1. monoclinic AlInTa2O8 [No. 8]: N12 theoretical smallest direct gap 4.405 eV